- hexagonal Fe3Sn: r2SCAN square root of the per-axis mean-square displacement (MSD) of Fe at 298 K 0.090 Å, square root of the per-axis mean-square displacement (MSD) of Sn at 298 K 0.076 Å
- MgRu2O6 in P-31m: r2SCAN square root of the per-axis mean-square displacement (MSD) of Mg at 298 K 0.082 Å, square root of the per-axis mean-square displacement (MSD) of Ru at 298 K 0.066 Å, square root of the per-axis mean-square displacement (MSD) of O at 298 K 0.078 Å
- Cs2Li2TiO4 in P-1: r2SCAN square root of the per-axis mean-square displacement (MSD) of Cs at 298 K 0.140 Å, square root of the per-axis mean-square displacement (MSD) of Li at 298 K 0.125 Å, square root of the per-axis mean-square displacement (MSD) of Ti at 298 K 0.093 Å, square root of the per-axis mean-square displacement (MSD) of O at 298 K 0.123 Å
- BeO in P42/mnm: r2SCAN square root of the per-axis mean-square displacement (MSD) of Be at 298 K 0.065 Å, square root of the per-axis mean-square displacement (MSD) of O at 298 K 0.058 Å
- BaAu2F8 in I422: r2SCAN square root of the per-axis mean-square displacement (MSD) of Ba at 298 K 0.132 Å, square root of the per-axis mean-square displacement (MSD) of Au at 298 K 0.134 Å, square root of the per-axis mean-square displacement (MSD) of F at 298 K 0.186 Å
- MnSe2O5 in Pbcn: r2SCAN+U square root of the per-axis mean-square displacement (MSD) of Mn at 298 K 0.096 Å, square root of the per-axis mean-square displacement (MSD) of Se at 298 K 0.096 Å, square root of the per-axis mean-square displacement (MSD) of O at 298 K 0.123 Å
- BiCoRuO6 in P312: r2SCAN+U square root of the per-axis mean-square displacement (MSD) of Bi at 298 K 0.074 Å, square root of the per-axis mean-square displacement (MSD) of Co at 298 K 0.059 Å, square root of the per-axis mean-square displacement (MSD) of Ru at 298 K 0.058 Å, square root of the per-axis mean-square displacement (MSD) of O at 298 K 0.082 Å
- BiInO3 in Pnma: r2SCAN square root of the per-axis mean-square displacement (MSD) of Bi at 298 K 0.083 Å, square root of the per-axis mean-square displacement (MSD) of In at 298 K 0.068 Å, square root of the per-axis mean-square displacement (MSD) of O at 298 K 0.097 Å
- CaNiAl9 in P63/mmc: r2SCAN square root of the per-axis mean-square displacement (MSD) of Ca at 298 K 0.140 Å, square root of the per-axis mean-square displacement (MSD) of Ni at 298 K 0.080 Å, square root of the per-axis mean-square displacement (MSD) of Al at 298 K 0.093 Å
- AlVMoO6 in P42nm: r2SCAN+U square root of the per-axis mean-square displacement (MSD) of Al at 298 K 0.061 Å, square root of the per-axis mean-square displacement (MSD) of V at 298 K 0.069 Å, square root of the per-axis mean-square displacement (MSD) of Mo at 298 K 0.062 Å, square root of the per-axis mean-square displacement (MSD) of O at 298 K 0.067 Å
- CaAl2Te4 in P4/nbm: r2SCAN+rVV10 square root of the per-axis mean-square displacement (MSD) of Ca at 298 K 0.148 Å, square root of the per-axis mean-square displacement (MSD) of Al at 298 K 0.112 Å, square root of the per-axis mean-square displacement (MSD) of Te at 298 K 0.114 Å
- NdNi2Al3 in P6/mmm: r2SCAN square root of the per-axis mean-square displacement (MSD) of Nd at 298 K 0.071 Å, square root of the per-axis mean-square displacement (MSD) of Ni at 298 K 0.092 Å, square root of the per-axis mean-square displacement (MSD) of Al at 298 K 0.077 Å
- K3BP2 in C2/c: r2SCAN+rVV10 square root of the per-axis mean-square displacement (MSD) of K at 298 K 0.169 Å, square root of the per-axis mean-square displacement (MSD) of B at 298 K 0.131 Å, square root of the per-axis mean-square displacement (MSD) of P at 298 K 0.155 Å
- AgBi4F13 in I-4: r2SCAN square root of the per-axis mean-square displacement (MSD) of Ag at 298 K 0.158 Å, square root of the per-axis mean-square displacement (MSD) of Bi at 298 K 0.095 Å, square root of the per-axis mean-square displacement (MSD) of F at 298 K 0.116 Å
- SrCo3(PO4)3 in Imma: r2SCAN+U square root of the per-axis mean-square displacement (MSD) of Sr at 298 K 0.089 Å, square root of the per-axis mean-square displacement (MSD) of Co at 298 K 0.072 Å, square root of the per-axis mean-square displacement (MSD) of P at 298 K 0.064 Å, square root of the per-axis mean-square displacement (MSD) of O at 298 K 0.083 Å
- NbSe2Br2 in C2/m: r2SCAN+rVV10 square root of the per-axis mean-square displacement (MSD) of Nb at 298 K 0.092 Å, square root of the per-axis mean-square displacement (MSD) of Se at 298 K 0.117 Å, square root of the per-axis mean-square displacement (MSD) of Br at 298 K 0.112 Å